a-In–Ga–Zn–O with cation ratio In:Ga:Zn = 4:2:3, Zn atom (bonded to 4 O at 1.86 to 2.02 Å), pristine, quenched model 2
functional: r2SCAN with semicore states
remark: such values missed their lab check; a learned potential made the glass
⁶⁷Zn quadrupole coupling C_Q (eQV_zz/h): -27.7 MHz

a-In–Ga–Zn–O with cation ratio In:Ga:Zn = 1:1:4, Zn atom (bonded to 4 O at 1.90 to 2.10 Å) (the lower in coupling of 2 such), pristine, quenched model 2
functional: DFT-r2SCAN
remark: such values missed their lab check; a learned potential made the glass; the sign means little, as η is near 1
⁶⁷Zn quadrupole coupling C_Q (eQV_zz/h): -22.2 MHz
quadrupolar asymmetry: 0.94

amorphous InGaZnO4 (cooled at 270 K/ps), Zn atom (bonded to 4 O at 1.93 to 2.18 Å), defect-free, quenched sample 4
functional: LAK on r2SCAN geometries
remark: such values missed their lab check; a learned potential made the glass
⁶⁷Zn quadrupole coupling C_Q (eQV_zz/h): 26.6 MHz

a-In–Ga–Zn–O with cation ratio In:Ga:Zn = 2:1:2, Zn atom (bonded to 4 O at 1.94 to 2.06 Å), pristine, quenched model 3
functional: LAK on r2SCAN geometries
remark: such values missed their lab check; a learned potential made the glass
⁶⁷Zn quadrupole coupling C_Q (eQV_zz/h): 21.3 MHz